Simulation summary

Ti2NbHfSi4 (No. 47), +1.6% biaxial strain in the (100) plane by DFT (LDA) → density of states N(E) averaged over approximately EF ± 0.2 eV 0.589 states/eV per atom
Na4SSe (P4/mmm), +2% biaxial strain in the (001) plane by PET-MAD-S 1.6 (machine-learned potential) (remark: without LO-TO splitting) → highest optical phonon frequency at Γ 237 cm-1
Ga3AsSb2 (I-4m2), +2.4% uniaxial strain along [001], other dimensions held by DFT-r2SCAN (remark: doubtful: the gap is so narrow that the bands may be crossed or inverted) → theoretical direct gap Eg,dir 0.094 eV
Ni4FeLi5O10 (No. 166) by PBE+U → maximum atom-resolved spin moment 4.270 μB
V2PbP4O14 (No. 2), on the lattice of CdV2P4O14 by PBEsol+U → maximum atom-resolved spin moment 1.840 μB
C15 YIr2 (Fd-3m), -1% biaxial strain in the (001) plane by DFT-PBEsol → lowest ω_opt(Γ) (< 0 if imaginary) 54.21 cm-1
ordered GaP0.5As0.5 (No. 156), +4.5% shear strain between [11-20] and [1-100] by PBEsol+D3 → lowest ω_opt(Γ) (< 0 if imaginary) 57.41 cm-1
fcc Ni by SCAN → density of states N(E) averaged over approximately EF ± 0.2 eV 1.104 states/eV per atom, average Fermi velocity 3.852 10⁵ m/s, spin polarisation near the Fermi level -75.29 %, maximum atom-resolved spin moment 0.882 μB; vs observed: ordered moment = 0.6 μB (fcc, for Ni, 0 K, neutron diffraction)